First-principles data

Within rev-vdW-DF2, HfBH (space group R-3m) (species: O2) is found to have an energy liberated on incorporation of O2 of 9.56 eV per molecule and an O2 mass uptake (step 1) of 8.4 %.
ThPtAl (space group P-62m) (species: O2) was studied in r2SCAN, where its energy liberated on incorporation of O2 equals 11.88 eV per molecule and its O2 mass uptake (step 1) equals 1.8 %.
YTh2Sb2Te (space group P3m1) (species: O2) was studied in r2SCAN, where its energy liberated on incorporation of O2 equals 12.37 eV per molecule and its O2 mass uptake (step 1) equals 1.2 %.
LuRh6Ge4 (space group P-6m2) (species: O2) was studied in r2SCAN, where its energy liberated on incorporation of O2 equals 8.73 eV per molecule and its O2 mass uptake (step 1) equals 2.2 %.